{"formula": "tetragonal MgCs2F4", "sg": "I4/mmm, tetragonal", "xc": "r²SCAN, of the electrons alone, at long wavelengths", "refraction index": 1.523, "refractive index anisotropy (Δn)": 0.009}